LAK on r2SCAN geometries predicts that an O vacancy (charge +1; the missing O was bonded to 1 In and 2 Ga; nearest metals Ga at 1.5 Å, Ga at 1.7 Å, In at 2.4 Å, In at 3.4 Å and In at 3.7 Å) in amorphous InGaZnO4 quenched at 270 K/ps (remark: not checked against measurements; a learned potential made the glass; this form is never the stable one in HSE06) has an rms width of the whole ESR spectrum from In, Ga and H hyperfine coupling of 58.8 mT, a root-mean-square width of the entire electron spin resonance spectrum arising from indium, gallium and hydrogen hyperfine interactions (neglecting the nucleus that broadens it most) of 29.9 mT and a spin-density participation ratio normalised to a cell of about 170 atoms of 0.051.